ordered WSe1.5Te0.5, 2D sheet, ε_yy = +2.25%, other strain components zero, y in-plane and ⊥ shortest lattice vector by PBE -> energy relative to the unstrained cell 5.291 meV/atom, uniaxial stress, positive in tension 2.282 N/m
ThAu (#63), -3% (001) biaxial strain by r2SCAN -> longest distance from Au to its first shell of neighbours 3.188 Å, strain normal to the (001) plane 3.733 %
NaSr2AsI2 (#187) by PBEsol -> bulk modulus 25 GPa
Cr2NbMoN4 (#156), +0.5% (0001) biaxial strain by vdW-DF-C09 -> density of states within about 0.2 eV of the Fermi level 0.485 states/eV per atom